We ran LDA on InScN₂ (space group P3m1) and found that its static dielectric constant κ is 12.7.